DFT results

Pb2GeSn [P3m1] | r2SCAN | density of electronic states g(E) within roughly 0.2 eV on either side of the Fermi level: 0.324 states/eV per atom
Fe2IrNi [P2/m] | PBE (remark: not the ground state) | density of electronic states g(E) within roughly 0.2 eV on either side of the Fermi level: 1.208 states/eV per atom | avg. Fermi velocity vF: 2.649 10⁵ m/s | electron spin polarization in an energy window around EF: -0.75 % | maximum site-projected spin moment: 2.595 μB